Task: estimate the r²SCAN result for a neutral Bi-on-Sn antisite in Fe2SnBiO6 (R3) (40-atom cell) (remark: not the ground state).
Answer: spin polarization near E_F -99.98 %, total magnetization of the cell 37 μB and highest spin magnetic moment among all atomic sites 3.932 μB

Q: What does r²SCAN give for a neutral Ag-site vacancy in AgIn3As2Se2 (#115) (32-atom cell, from the pure elements)?
A: The E_form is 0.88 eV.